At the DFT (r2SCAN) level, YMnRh2 in Fm-3m shows a mean Bader basin volume (Y) of 13.1 Å³, a mean Bader basin volume (Mn) of 12.8 Å³ and a mean Bader basin volume (Rh) of 20.9 Å³.